Simulation summary

When Sc5MgRh4 (space group P4/mmm) is calculated with r2SCAN, the modulus of elasticity in shear is 48.1 GPa, the Young's modulus of elasticity is 125 GPa, the Poisson's coefficient ν is 0.30, the crystal density is 6.12 g/cc, the B is 100 GPa and the universal anisotropy index A^U is 0.27.

When Hf2CN (space group P4/mmm) is calculated with r2SCAN, the spectral width of the hyperbolic regime is 0.00 eV and the mean interband ε″ (800–2500 nm) is 12.

We ran r2SCAN on Li₂B₁₂H₁₂ (space group P2₁/c, #14) and found that its avg. Bader charge (Li) is 0.91 e, its avg. Bader charge (B) is 0.50 e and its avg. Bader charge (H) is -0.65 e.

When Sr₂Ni₃PdSb₄ (space group P4̄m2, #115) is calculated with r2SCAN, the Sr 4d partial density of states at the Fermi level per eV per Sr atom is 0.35, the Ni 3d partial density of states at the Fermi level per eV per Ni atom is 0.71, the Pd 4d partial density of states at the Fermi level per eV per Pd atom is 0.37, the Sb 5s partial density of states at the Fermi level per eV per Sb atom is 0.063 and the Sb 5p partial density of states at the Fermi level per eV per Sb atom is 0.44.

When Bi₂CoMnO₆ (space group C2/c, #15) is calculated with r2SCAN+U, the modulus of the Co atomic spin moment with SO coupling is 2.56 μB, the modulus of the Mn atomic spin moment with SO coupling is 2.75 μB and the net spin moment μ_S from a spin-orbit calculation is 5.99 μB per formula unit.

When Y₂Rh₉B₆ (space group P6/mmm, #191) is calculated with r2SCAN, the modulus of elasticity in shear is 109 GPa, the Young's modulus of elasticity is 281 GPa, the Poisson's coefficient ν is 0.29, the crystal density is 8.48 g/cc, the B is 219 GPa and the universal anisotropy index A^U is 0.15.

We ran r2SCAN on Mg₂In₃Sn₂ (space group P1̄, #2) and found that its elastic stiffness C44 is 7.0 GPa, its elastic stiffness C55 is 9.5 GPa, its elastic stiffness C66 is 9.3 GPa, its elastic stiffness C14 is -0.8 GPa, its elastic stiffness C15 is 0.9 GPa and its elastic stiffness C16 is -2.2 GPa.

When RbMg4Bi2Sb (space group P4/mmm) is calculated with r2SCAN+rVV10, the ΔE(VB1–VB2) is 0.06 eV.

When In₃Sb (space group Pmmm, #47) is calculated with r2SCAN+rVV10, the number of electrons in occupied 5p states per Sb atom is 3.2 and the centroid of the occupied Sb 5p PDOS (E_F = 0) is -2.91 eV.

When LaPt4Zn6 (space group P-6m2) is calculated with r2SCAN, the formation energy from the elements is -0.68 eV atom⁻¹.

We ran r2SCAN+rVV10 on Rb2Cu2AuBr6 (space group C2/m) and found that its number of electrons in occupied 4p states per Rb atom is 6.0, its centroid of the occupied Rb 4p PDOS (E_F = 0) is -10.86 eV, its number of electrons in occupied 3d states per Cu atom is 9.7, its centroid of the occupied Cu 3d PDOS (E_F = 0) is -1.63 eV, its number of electrons in occupied 5d states per Au atom is 9.6 and its centroid of the occupied Au 5d PDOS (E_F = 0) is -3.67 eV.

When Pd₂NbIn (space group P4/mmm, #123) is calculated with r2SCAN (remark: metallic, and in good metals electrons carry most of the heat), the ratio of bulk to shear moduli (K/G) is 2.88, the speed of sound (longitudinal) is 4.81 km/s, the shear wave velocity is 2.34 km/s, the average speed of sound is 2.63 km/s, the Debye temperature θ_D is 306 K and the minimum lattice thermal conductivity is 0.81 W/m·K.

When TiCrMn (space group Imma, #74) is calculated with r2SCAN, the B_0 is 140 GPa.

When NaLi₃BaB₆O₁₂ (space group R3̄, #148) is calculated with r2SCAN + SOC, the spin splitting of the valence band is 0.00 meV, the spin-splitting parameter α of the valence band is 0.00 eV Å, the spin-orbit-induced spin splitting in the conduction band is 0.00 meV and the conduction-band spin-splitting constant α is 0.00 eV Å.

When DyNiAl (space group P-62m) is calculated with r2SCAN, the C_abs/V of a small sphere in water (400–700 nm) is 15 μm²/μm³ and the C_abs/V of a small sphere in water (700–1350 nm) is 6.7 μm²/μm³.

When Cs₂Mg₂BiP (space group P4mm, #99) is calculated with r2SCAN+rVV10, the energy above the ground-state hull is 43 meV/atom, the cohesive energy is 2.57 eV atom⁻¹, the crystal density is 4.70 g/cc and the formation energy E_f calculated with spin–orbit coupling (SOC) is -0.676 eV atom⁻¹.